First-principles data

r2SCAN+rVV10 gives the reaction Ge-Ge + HCl → Ge-Cl + H-Ge of one molecule with one Ge-Ge bond in GeSe (amorphous) (single 2.6 Å Ge–Ge bond, a low-TS choice, attacked Ge linked to 3 Se and 1 Ge, leaving Ge linked to 2 Se and 1 Ge at angles of 92° and 93° to the bond) (remark: this method missed its lab check on reaction energies; a learned potential made the glass; the attacked bond doesn't fully break) a free energy of reaction (each gas at 1 bar, 25 °C) of 0.78 eV, a free energy of reaction (each gas at 1 bar, 400 °C) of 1.37 eV and a free energy of reaction (each gas at 1 bar, 900 °C) of 2.11 eV.
r2SCAN+rVV10 gives the reaction Ti-O + NH3 → Ti-NH2 + H-O of one molecule with one Ti-O bond in amorphous SrTiO3 (at one 1.77 Å bond picked for a low transition state, with the attacked Ti bonded to 5 O, and the leaving O to 1 Ti and 3 Sr at angles of 91°, 100° and 147° to the bond) (remark: this method missed its lab check on reaction energies; a learned potential made the glass; other bonds change too; the search is unsure in glasses with a metal; the attacked bond doesn't fully break) a free energy of reaction (each gas at 1 bar, 25 °C) of 0.59 eV, a free energy of reaction (each gas at 1 bar, 400 °C) of 1.23 eV and a free energy of reaction (each gas at 1 bar, 900 °C) of 2.03 eV.
r2SCAN+rVV10 gives the reaction Si-N + HBr → Si-Br + H-N of one molecule with one Si-N bond in amorphous silicon nitride with excess silicon and 13 at.% incorporated H (SiN:H, simulated as Si<sub>52</sub>N<sub>56</sub>H<sub>16</sub>) (attack at Si bearing 1 H and 3 N, one 1.75 Å bond chosen as representative, leaving N attached to 3 Si with its other bonds 108° and 133° from it) (remark: this method missed its lab check on reaction energies; the glass is a bond-switching model) a free energy of reaction (each gas at 1 bar, 25 °C) of 1.05 eV, a free energy of reaction (each gas at 1 bar, 400 °C) of 1.64 eV and a free energy of reaction (each gas at 1 bar, 900 °C) of 2.41 eV.
r2SCAN+rVV10 predicts that the reaction La-O + HCl → La-Cl + H-O of one molecule with one La-O bond in amorphous La2Si2O7 (at one 2.43 Å bond picked for a low transition state, with the attacked La bonded to 9 O, and the leaving O to 1 Si and 2 La at angles of 103° and 110° to the bond) (remark: this method missed its lab check on reaction energies; a learned potential made the glass; other bonds change too; the search is unsure in glasses with a metal; the molecule falls apart with no barrier; the attacked bond doesn't fully break) has a free energy of reaction (each gas at 1 bar, 25 °C) of -0.88 eV, a free energy of reaction (each gas at 1 bar, 400 °C) of -0.31 eV and a free energy of reaction (each gas at 1 bar, 900 °C) of 0.41 eV.
r2SCAN+rVV10 gives the reaction Si-O + CH3OH → Si-OCH3 + H-O of one molecule with one Si-O bond in porous organosilicate glass (SiCOH) with two methyl groups to three Si (modelled as Si27C18O45H54) (at one 1.62 Å bond picked as typical, with the attacked Si bonded to 3 O and 1 C, and the leaving O to 2 Si at an angle of 150° to the bond) (remark: this method missed its lab check on reaction energies; the glass is a bond-switching model) a free energy of reaction (each gas at 1 bar, 25 °C) of 0.65 eV, a free energy of reaction (each gas at 1 bar, 400 °C) of 1.26 eV and a free energy of reaction (each gas at 1 bar, 900 °C) of 2.03 eV.
r2SCAN+rVV10 gives the reaction Al-O + CH3OH → Al-OCH3 + H-O of one molecule with one Al-O bond in LaAlO<sub>3</sub> (amorphous) (at one 1.78 Å bond picked for a low transition state and for a low product, with the attacked Al bonded to 4 O, and the leaving O to 3 Al and 1 La at angles of 91°, 92° and 175° to the bond) (remark: this method missed its lab check on reaction energies; a learned potential made the glass; other bonds change too; the search is unsure in glasses with a metal; the attacked bond doesn't fully break) a free energy of reaction (each gas at 1 bar, 25 °C) of 0.06 eV, a free energy of reaction (each gas at 1 bar, 400 °C) of 0.83 eV and a free energy of reaction (each gas at 1 bar, 900 °C) of 1.82 eV.
r2SCAN+rVV10 predicts that the reaction Si-C + H2 → Si-H + H-C of one molecule with one Si-C bond in hydrogenated amorphous silicon carbonitride (SiCN:H) with 21% H (modelled as Si46N32C26H28) (at one 1.96 Å bond picked as typical, with the attacked Si bonded to 3 N and 1 C, and the leaving C to 4 Si at angles of 111°, 122° and 127° to the bond) (remark: this method missed its lab check on reaction energies; the glass is a bond-switching model; this glass's gap and easiest reactions may be those of defects) has a free energy of reaction (each gas at 1 bar, 25 °C) of 1.65 eV, a free energy of reaction (each gas at 1 bar, 400 °C) of 2.17 eV and a free energy of reaction (each gas at 1 bar, 900 °C) of 2.89 eV.
r2SCAN+rVV10 predicts that the reaction Hf-N + HCl → Hf-Cl + H-N of one molecule with one Hf-N bond in Hf<sub>2</sub>Si<sub>2</sub>O<sub>5</sub>N<sub>2</sub> (amorphous) (attack at Hf bearing 3 O and 2 N, at one 2.01 Å bond selected for a low-energy TS, leaving N attached to 4 Hf with its other bonds at 96°, 103° and 151° to this one) (remark: this method missed its lab check on reaction energies; a learned potential made the glass; other bonds change too; the search is unsure in glasses with a metal; the molecule falls apart with no barrier; the attacked bond doesn't fully break) has a free energy of reaction (each gas at 1 bar, 25 °C) of -0.62 eV, a free energy of reaction (each gas at 1 bar, 400 °C) of -0.01 eV and a free energy of reaction (each gas at 1 bar, 900 °C) of 0.78 eV.
r2SCAN+rVV10 predicts that the reaction Al-N + HCl → Al-Cl + H-N of one molecule with one Al-N bond in amorphous Al3O3N (at one 1.97 Å bond picked for a low transition state and for a low product, with the attacked Al bonded to 2 O and 2 N, and the leaving N to 4 Al at angles of 106°, 113° and 117° to the bond) (remark: this method missed its lab check on reaction energies; a learned potential made the glass; other bonds change too; the search is unsure in glasses with a metal; the molecule falls apart with no barrier; includes a lasting rearrangement of the glass) has a free energy of reaction (each gas at 1 bar, 25 °C) of 0.50 eV, a free energy of reaction (each gas at 1 bar, 400 °C) of 1.10 eV and a free energy of reaction (each gas at 1 bar, 900 °C) of 1.88 eV.
r2SCAN+rVV10 predicts that the reaction Ga-O + CH3OH → Ga-OCH3 + H-O of one molecule with one Ga-O bond in InGaZnO<sub>4</sub> (amorphous) (at one 1.85 Å bond picked as typical, with the attacked Ga bonded to 4 O, and the leaving O to 1 Ga, 1 Zn and 1 In at angles of 112° and 119° to the bond) (remark: this method missed its lab check on reaction energies; a learned potential made the glass; other bonds change too; the search is unsure in glasses with a metal; the molecule falls apart with no barrier; the attacked bond doesn't fully break) has a free energy of reaction (each gas at 1 bar, 25 °C) of 2.62 eV, a free energy of reaction (each gas at 1 bar, 400 °C) of 3.41 eV and a free energy of reaction (each gas at 1 bar, 900 °C) of 4.43 eV.
r2SCAN+rVV10 predicts that the reaction Si-H + H2S → Si-SH + H2 of one molecule with one Si-H bond in amorphous Si:H at 10 at.% H concentration (cell composition H<sub>12</sub>Si<sub>108</sub>) (single Si–H bond (1.5 Å) chosen for a low TS energy, attacked Si with 1 H and 3 Si neighbours, leaving H with 1 Si neighbours) (remark: this method missed its lab check on reaction energies; a learned potential made the glass; some cells of the glass have a lower form) has a free energy of reaction (each gas at 1 bar, with the by-product removed to the gas, 25 °C) of -0.21 eV, a free energy of reaction (each gas at 1 bar, with the by-product removed to the gas, 400 °C) of -0.09 eV and a free energy of reaction (each gas at 1 bar, with the by-product removed to the gas, 900 °C) of 0.02 eV.
r2SCAN+rVV10 predicts that the reaction Y-O + HCl → Y-Cl + H-O of one molecule with one Y-O bond in Y<sub>2</sub>O<sub>3</sub> (amorphous) (for one 2.22 Å bond chosen as representative, with 6 O around the Y under attack and 4 Y around the leaving O, at 104°, 106° and 135° to the bond) (remark: this method missed its lab check on reaction energies; a learned potential made the glass; other bonds change too; the search is unsure in glasses with a metal; the molecule falls apart with no barrier; the attacked bond doesn't fully break; counted from a lower form of the glass) has a free energy of reaction (each gas at 1 bar, 25 °C) of 0.06 eV, a free energy of reaction (each gas at 1 bar, 400 °C) of 0.66 eV and a free energy of reaction (each gas at 1 bar, 900 °C) of 1.43 eV.
r2SCAN+rVV10 predicts that the reaction Si-Si + HBr → Si-Br + H-Si of one molecule with one Si-Si bond in SiOₓ (amorphous, x = 1.75, cell formula Si<sub>40</sub>O<sub>70</sub>) (one bond selected for low TS energy, r = 2.37 Å, CN(attacked Si) = 3 O + 1 Si, CN(leaving Si) = 3 O + 1 Si, angles to the bond at the leaving atom 107°, 110° and 112°) (remark: this method missed its lab check on reaction energies; the glass is a bond-switching model) has a free energy of reaction (each gas at 1 bar, 25 °C) of -0.33 eV, a free energy of reaction (each gas at 1 bar, 400 °C) of 0.27 eV and a free energy of reaction (each gas at 1 bar, 900 °C) of 1.05 eV.